DFT results

orthorhombic sodium rhodanide (NaSCN) (Pnma) by r2SCAN → ΔH$_{f}$ -0.4 eV atom⁻¹; vs experimental value: formation enthalpy = -174.5 kJ/mol (298.15 K)
tetragonal SnSrLi$_{2}$Se$_{4}$ (I-42m) by r²SCAN+rVV10 → ΔH$_{f}$ -1.3 eV atom⁻¹
AgAuZn2 (Fm-3m) by r2SCAN → ΔH$_{f}$ -0.2 eV atom⁻¹
hexagonal ScRbO$_{2}$ (P6$_{3}$/mmc) by r2SCAN → ΔH$_{f}$ -2.9 eV atom⁻¹